[PBEsol] C36 TiCo2 [P63/mmc], -1% uniaxial strain along [0001]: lattice parameter along the a axis = 4.653 Å, unit-cell parameter c = 14.96 Å, mass per unit volume = 7.849 g cm⁻³, mean distance to the closest neighbouring atom = 2.430 Å, smallest first-neighbour distance of titanium = 2.687 Å, maximum first-shell bond length around titanium = 2.850 Å; vs measured: unstrained TiCo2 (MgNi2 type (C36), P63/mmc): a = 4.724, c = 15.4 Å (Co-rich side, X-ray diffraction)
[LDA] hcp Cu [P6_3/mmc, hexagonal], (11-20) in-plane biaxial strain of +2%: N(E) within ~0.2 eV of EF = 0.313 states/eV per atom, mean magnitude of the group velocity on the Fermi surface = 10.04 10⁵ m/s, strain energy per atom = 7.722 meV atom⁻¹, mean biaxial stress (tension positive) = 5.661 GPa